Simulation summary

DFT-LDA gives Pb4SnSeTe2S2 (space group Imm2) (remark: doubtful: it includes the strain energy of another functional's geometry) an energy of mixing from Pb4SnSeTe4 and Pb4SnSeS4 in the Imm2 structure of 41.10 meV/atom.